Computed values

We ran r2SCAN ΔSCF on r2SCAN+rVV10 geometries on a Cl atom (bonded to Si; one of 2 alike) of intact adsorbed SiCl4 on hydroxylated m-HfO₂(001) at a bridging OH coverage of 7.6 nm⁻² (adsorption density 0.95 nm⁻²) (remark: its lab check passed, but had no case like this) and found that its BE(Cl 2p3/2) relative to E_vac of the surface prior to adsorption (single-line experimental calibration) is 204.93 eV.